At the hybrid DFT (HSE06) level, the Nb_Si defect in orthorhombic PtSi (on 1 of 16 sublattice sites) shows a ΔE_sub of 1.5 eV.
At the HISS level, ordered Ta0.5Nb2.5In [I4/mmm, No. 139] shows a volume of 19 Å³ per atom.
At the hybrid DFT (HSE06) level, a neutral Ti vacancy in Hf2Ti2C3N [R-3m] (32-atom cell) shows a density of states N(E) averaged over approximately E_F ± 0.4 eV of 0.146 states/eV per atom.
At the DFT (r2SCAN) level, the V_Ca^0 defect in CaNi3O4 [Pm-3n, No. 223] (32-atom host supercell) shows a density of states N(E) averaged over approximately E_F ± 0.4 eV of 0.272 states/eV per atom, a spin polarization around the Fermi energy of -18.58 %, a net magnetic moment of the simulation cell (spin only) of 3.137 μB and a max. atomic spin moment m_s of 0.311 μB.
At the r²SCAN+rVV10 level, Ca3CuN2S [P4/mmm, No. 123] shows a density of states N(E) averaged over approximately E_F ± 0.4 eV of 0.296 states/eV per atom, a spin polarization around the Fermi energy of -72.25 % and a max. atomic spin moment m_s of 0.312 μB.
According to rVV10, the (001) face of IrCo [I41/amd, No. 141] (7.4 Å slab) has a vacuum work function of 5.5 eV.
According to HISS, the (010) surface of Ba4Sr2Ca3 [C2/m] (9.3 Å film) has a vacuum work function of 2.5 eV.
According to DFT-PBEsol, In6N2PAs3 [P1, No. 1] has a unit-cell edge length a of 3.972 Å, a cell length b of 7.034 Å and a unit-cell edge length c of 10.61 Å.
At the hybrid DFT (HSE06) level, the (110) face of TiNbMoAl [P4mm, No. 99] (9.2 Å slab) shows a calculated bandgap of 0.0 eV.
At the MACE-MPA-0 (machine-learned potential) level, the (010) face of Sr2Zn3O5 [Immm, No. 71] (4.2 Å slab) shows a surface energy of 0.7 J/m^2.
At the hybrid DFT (HSE06) level, the V_Ti^0 defect (4-fold site) in Ti4N3 [Cmmm, No. 65] (28-atom host supercell) shows a density of states N(E) averaged over approximately E_F ± 0.4 eV of 0.294 states/eV per atom.
At the DFT-PBEsol level, Hf2PdAu3 [P4mm, No. 99] shows a heat of formation of -0.7 eV per atom.